Calculated properties

scalar-relativistic MP2 gives an isolated pair of neutral Mn and Sb atoms (lowest electronic state found, classical scattering by the repulsive part of the potential, by centre-of-mass energy) (remark: not checked against measurements) a transport cross section at 100 eV of 4.52 Å² and a transport cross section at 300 eV of 2.82 Å².